{"formula": "clean Ge(001)-2×1, strained by +1.5% in its plane", "case": "reaction BH3(g) → BH2* + H* (dissociative adsorption) at the two atoms of one dimer (bare Ge and bare Ge), 2.64 nm² cell", "xc": "r2SCAN+rVV10", "remark": "this method missed its lab check on barriers; other bonds change too", "reverse barrier [eV]": 0.17}
{"formula": "dried amorphous SiO2, with strained, exposed Si and 1.4 free OH per nm²", "case": "F atom (bonded to Xe) of intact adsorbed XeF2, coverage 0.69 per nm²", "xc": "r2SCAN+rVV10", "remark": "one small patch, and a learned potential made the glass; the surface is metastable, as it has a lower form; at best metastable, as a reacted form is lower", "bond length F-Xe [Å]": 1.93, "height above the adsorbate-free surface's top heavy atom [Å]": 0.6}
{"formula": "single gas-phase pair of neutral Pt and Pb atoms", "case": "collision treated classically, repulsive wall only, lowest state found, as a function of relative translational energy", "xc": "scalar-relativistic CCSD(T)", "remark": "not checked against measurements", "momentum-transfer cross section (at 100 eV) [Å²]": 6.13, "momentum-transfer cross section (at 300 eV) [Å²]": 4.11}
{"formula": "hexagonal La₂O₃", "case": "aluminum–vacancy complex (Al_La–V_O), most stable geometry for each charge state", "xc": "DFT-HSE06", "remark": "not checked against measurements", "relaxation volume (charge +2, Fermi level at the valence band top) [Å³]": -1.2, "relaxation volume (charge +2, Fermi level at the conduction band bottom) [Å³]": 0.5, "slope of the formation energy with tensile biaxial strain in the (001) plane (charge +2, Fermi level at the valence band top) [meV/%]": 225, "slope of the formation energy with tensile strain under uniaxial stress along [100] (charge +2, Fermi level at the valence band top, minimum over orientations) [meV/%]": -19, "slope of the formation energy with tensile strain under uniaxial stress along [100] (charge +2, Fermi level at the valence band top, maximum over orientations) [meV/%]": 70}
{"formula": "gaseous SiH(vinyl)", "case": "name: hydrido(vinyl)silicon", "xc": "ωB97M-V without VV10//ωB97X-D3(BJ)", "dipole moment [D]": 1.46}
{"formula": "cubic Al₂Pt", "sg": "Fm3̄m", "case": "aluminum self-interstitial", "xc": "RPBE + dilute-defect thermodynamics", "remark": "not checked against measurements", "effective formation energy at low temperature (stoichiometric crystal) [eV]": 0.60}
{"formula": "cubic AlRu", "sg": "Pm3̄m", "case": "chlorine interstitial, ground-state configuration, Cl adjacent to 2 Al and 4 Ru, for HCl reacting to give dissolved Cl and free H₂", "xc": "PBEsol on rescaled r2SCAN geometries", "remark": "not checked against measurements", "solution energy (without zero-point energy) [eV]": 5.37, "solution energy (with zero-point energy from r2SCAN) [eV]": 5.39}
{"formula": "monoclinic HfO₂", "case": "carbon–titanium complex (C_O–Ti_Hf), charge +4, at a 3-fold site of O, C1 symmetry, local vibrational mode: the highest of 3, mainly a stretch of O-C", "xc": "DFT-r2SCAN", "share of the mode's kinetic energy (on the defect's C)": 0.61, "share of the mode's kinetic energy (on an O 1.29 Å from the defect's C)": 0.35, "share of the mode's kinetic energy (on an O 1.34 Å from the defect's C)": 0.03}
{"formula": "dimerized Si(100)-(2×1) surface saturated with one H atom per dimer atom", "case": "reaction SiH4 → SiH3* + H* (opening one of the surface's Si-Si bonds), slab cell with a surface area of 1.18 nm²", "xc": "r2SCAN+rVV10", "length of the new Si-Si bond in the product [Å]": 2.35, "length of the new H-Si bond in the product [Å]": 1.49}
{"formula": "solid Zn(C12H27N2Si)(Et) (C12H27N2Si has SMILES CC(C)(C)[N-][Si](C)(C)CN1CCCCC1)", "case": "crystal of discrete molecules packed in P1̄, 2 f.u. in the primitive cell", "xc": "rev-vdW-DF2", "remark": "this method missed its lab check on differences between like compounds; this functional's sublimation energies depend on the pseudopotentials", "static sublimation energy (no vibrations) [kJ/mol]": 119.3, "sublimation enthalpy at 298 K (estimated as the static energy minus 2RT) [kJ/mol]": 114.3, "energy to separate the crystal into unrelaxed molecules [kJ/mol]": 122.7, "energy change of a free molecule on relaxing from its shape in the crystal [kJ/mol]": -3.4}
{"formula": "slab model of the monoclinic Hf₀.₅Zr₀.₅O₂ (101) surface (P21/c, free-standing, 5 cation layers)", "case": "clean surfaces, Hf and Zr occupying alternate lattice planes", "xc": "r2SCAN+rVV10", "remark": "not checked against measurements", "polar displacement of the cations relative to the anions in the film's middle (in-plane magnitude) [Å]": 0.032, "polar displacement of the cations relative to the anions in the film's middle (out-of-plane magnitude) [Å]": 0.007}
{"formula": "the gas-phase reaction Ge(iPr)Cl3 → GeCl3 + iPr", "xc": "a collision-limit estimate on ωB97M-V//PBE0-D3(BJ)", "remark": "not checked against measurements", "log10 of an upper bound on the high-pressure rate constant in s⁻¹ (200 °C)": -13.8, "log10 of an upper bound on the high-pressure rate constant in s⁻¹ (300 °C)": -7.9, "log10 of an upper bound on the high-pressure rate constant in s⁻¹ (400 °C)": -3.8}
{"formula": "β-Si₃N₄(0001) surface with 6.0 NH₂ and 6.0 NH groups per nm²", "case": "surface N atom (bonded to H and Si, and to Ta of the adsorbate; donating an H bond to N; 0.1 Å above the adsorbate-free surface's top heavy atom) beside the adsorbed product of the step N-H* + Ta(NMe2)5 → N-Ta(NMe2)4* + HNMe2, θ = 0.67 nm⁻²", "xc": "HSE06 ΔSCF on r2SCAN+rVV10 geometries", "remark": "its lab check passed, but had no case like this; the product may have lower forms", "core-level N 1s binding energy (from the vacuum level of the adsorbate-free surface, calibrated to one measured line) [eV]": 401.11, "core-level N 1s binding-energy shift (relative to the substrate's own line) [eV]": 0.67}
{"formula": "short-circuited Cu(111)/wurtzite AlN(0001)/Cu(111) capacitor", "case": "single-domain slab with 8 cation planes, fcc copper strained to fit it, atomically abrupt interfaces, plane 1 at the tail end of the polarization vector", "xc": "r2SCAN+rVV10", "remark": "not checked against measurements", "mean cation Bader charge in cation plane 7 [e]": 2.41, "mean cation Bader charge in cation plane 8 [e]": 2.27}
{"formula": "Si3≡Si• dangling bond near the Si₂N₂O/Si(001) interface", "case": "1.0 Å into the Si from interface 2, total charge 0, reaction: Si-H → bare Si + H on a nearby anion", "xc": "r2SCAN + harmonic transition-state theory", "remark": "one path at one site in one model; only H's modes are counted; no tunnelling; the same calculation in HSE06 missed its lab check", "kinetic isotope effect on the forward rate, hydrogen over deuterium (at 125 °C)": 0.8, "kinetic isotope effect on the forward rate, hydrogen over deuterium (at 400 °C)": 1.1, "kinetic isotope effect on the reverse rate, hydrogen over deuterium (at 125 °C)": 1.8, "kinetic isotope effect on the reverse rate, hydrogen over deuterium (at 400 °C)": 1.6}
{"formula": "SiO₂ on polar-face GaN", "case": "Ga atom (bonded to 3 O at 1.81 to 1.90 Å and 1 N at 2.03 Å; 5.4 Å from the defect's centre; 1.2 Å into the amorphous SiO2 from the interface at the N face (000-1) of GaN) at interstitial H (charge +1; 2.4 Å into the amorphous SiO2 from the interface at the N face (000-1) of GaN) in a stack", "xc": "r2SCAN ΔSCF on HSE06 geometries", "remark": "atoms' shifts narrowly missed their lab check; one small model of the interface; includes this model's interface dipole", "core-level Ga 2p binding-energy shift (relative to the mean line inside the GaN without the defect) [eV]": 0.87}
{"formula": "cleavage of the Si–O bond in Si(CH₃)₃-OSi(OH)₃ (a model cluster for a silylated oxide or low-k dielectric) by aqueous HF₂⁻", "case": "associative attack at 1 molar etchant, with 3 more water molecules included explicitly", "xc": "r2SCAN-D4/SMD//B3LYP-D4", "remark": "this method missed its lab check", "Gibbs energy barrier at 25 °C (largest rise from the reactants or any minimum reached first) [kJ/mol]": 79.8, "log10 of the Eyring rate per bond in s⁻¹ (25 °C, 1 mol/L of etchant)": -1.2}
{"formula": "CH₃CH₂CHCH₂/Ru(101̄1) adsorption system", "xc": "detailed balance with unit sticking on rev-vdW-DF2", "remark": "this method missed its lab check on binding energies", "log10 of the desorption rate constant in s⁻¹ (200 °C)": -0.7, "log10 of the desorption rate constant in s⁻¹ (300 °C)": 2.5, "log10 of the desorption rate constant in s⁻¹ (400 °C)": 4.8}
{"formula": "interstitial C at the coincidence interface of C54 TiSi2(001) with Ta-terminated WC-type TaN(0001)", "case": "most stable interstitial site, one solute atom per 1.38 nm², matched at 7:19 surface cells, rotated by 4.2°, TaN strained by -1.2% and -1.8%, with a the shortest axis and c the longest", "xc": "DFT-r2SCAN", "remark": "not checked against measurements; an idealized interface, with no sites tried inside the TaN; the host has moments that may be an artifact", "segregation energy from an interstitial site in bulk TiSi2 (negative if bound) [eV]": -2.18}
{"formula": "e + FNO → O + NF+ + 2e (dissociative ionization, gas phase)", "xc": "ωB97M-V//ωB97X-D3(BJ)", "remark": "not checked against measurements", "thermochemical threshold energy at 0 K [eV]": 17.97}
{"formula": "a-InGaZnO (In:Ga:Zn = 10:1:1)", "case": "O atom (bonded to 3 In and 1 Zn at 2.04 to 2.24 Å), pristine, quenched model 4", "xc": "LAK on r2SCAN geometries", "remark": "such values missed their lab check; a learned potential made the glass; the sign means little, as η is near 1", "quadrupole coupling C_Q of ¹⁷O [MHz]": -1.76}
{"formula": "the reaction cyclo[C(CHCH)CHCHCHCHCH]* + O* → cyclo[C(CHCH)CCHCHCHCH]* + OH* on Mo(321)", "xc": "harmonic transition-state theory on optB88-vdW//rev-vdW-DF2", "remark": "the same calculation in rev-vdW-DF2 missed its lab check on barriers; the barrier may be too low, as DFT didn't follow the whole path", "log10 of the backward rate constant in s⁻¹ (300 °C, per site at unit coverages)": 6.7}
{"formula": "rock-salt MgO", "case": "cobalt-on-magnesium substitution, neutral defect with 3 unpaired electrons, concentration 1 × 10²⁰ cm⁻³, T = 300 K, RTA", "xc": "HSE06 (partly with r2SCAN force constants) + T-matrix and Boltzmann transport", "remark": "the same calculation in r2SCAN missed its lab check; leaves out scattering by the defect's spin or reorientation", "phonon frequency (below which 50% of the heat is carried) [THz]": 6.3, "phonon mean free path (below which 50% of the heat is carried) [nm]": 29}
{"formula": "α-Al₂O₃", "sg": "R3̄c", "case": "iron interstitial, charge +1, spin 3/2, about Ci symmetry, nucleus: O with 4 Al at 1.88 to 2.04 Å and 1 Fe at 2.08 Å, 2.08 Å from the atom with the most spin, mean of 2 alike", "xc": "DFT-HSE06", "net p spin on the atom (in its PAW sphere) [electrons]": 0.027}